First-principles data

According to HSE06, K2Hg3F8 [C2/m] has a calculated energy band gap of 3.76 eV. According to HSE06, CoNb2Se6 [C2/m] has a calculated energy band gap of 0.00 eV. According to r2SCAN, Tl2TiCl2F4 [C2/m] has a calculated energy band gap of 2.89 eV. At the HSE06 level, CrFeP [P21/m] shows a calculated energy band gap of 0.00 eV. At the HSE06 level, Ba2PtCmO6 [Fm-3m] shows a calculated energy band gap of 0.00 eV. At the r²SCAN+U level, CeCmCl5 [P21/m] shows a calculated energy band gap of 0.53 eV. At the HSE06 level, C12H15Cl3 [P-1] shows a calculated energy band gap of 4.34 eV. At the r2SCAN level, Ti6PdAl [C2/m] shows a calculated energy band gap of 0.00 eV. According to r²SCAN+rVV10, SrAg2ThBr8 [P-1] has a calculated energy band gap of 3.13 eV. At the r2SCAN level, La2NiS [Cmcm] shows a calculated energy band gap of 0.00 eV. According to r2SCAN, Sr2MgAg4Sn3 [P-4m2] has a calculated energy band gap of 0.00 eV. According to r2SCAN, CaNiAgGe [P4/nmm] has a calculated energy band gap of 0.00 eV. According to HSE06, iodosyl sulfate [C2/c] has a calculated energy band gap of 3.08 eV. According to HSE06, Sc4V2O9 [P-3c1] has a calculated energy band gap of 2.95 eV. According to HSE06, lead monoxide [P212121] has a calculated energy band gap of 2.78 eV. In experiments on PbO (tetragonal, P4/nmm), the band gap is 1.9 eV (indirect). At the HSE06 level, Al2CrS4 [Imma] shows a calculated energy band gap of 0.64 eV. At the r2SCAN level, HfZr2N3 [Immm] shows a calculated energy band gap of 0.00 eV. According to HSE06, K2MnU3O12 [R-3m] has a calculated energy band gap of 3.03 eV. At the HSE06 level, SrZnBr4 [I41/a] shows a calculated energy band gap of 4.70 eV. At the r²SCAN+rVV10 level, CrTa3Se8 [P-6m2] shows a calculated energy band gap of 0.00 eV. According to HSE06, BeGeBr4 [Cmcm] has a calculated energy band gap of 4.00 eV. At the r2SCAN level, Y3Pd2 [R-3] shows a calculated energy band gap of 0.00 eV. At the r2SCAN level, VMo5Cr4 [P4/mmm] shows a calculated energy band gap of 0.00 eV. According to HSE06, GaIF [P-1] has a calculated energy band gap of 3.13 eV. According to HSE06, CsHg2MnBr8 [P-1] has a calculated energy band gap of 1.17 eV. At the r2SCAN level, Tb5DyN6 [C2/m] (remark: 4f levels left out) shows a calculated energy band gap of 0.32 eV. According to HSE06, monoclinic ytterbium oxyhydroxide has a calculated energy band gap of 4.60 eV. According to HSE06, BaSn2O3 [Pca21] has a calculated energy band gap of 1.88 eV. At the HSE06 level, K2Sb2SeS3 [P1] shows a calculated energy band gap of 2.04 eV. At the HSE06 level, VCr2Ga [Ama2] shows a calculated energy band gap of 0.00 eV. According to r2SCAN, Sr4Tc3O10 [I4/mmm] has a calculated energy band gap of 1.49 eV. At the HSE06 level, Ac2GaAlO6 [Fm-3m] shows a calculated energy band gap of 5.54 eV.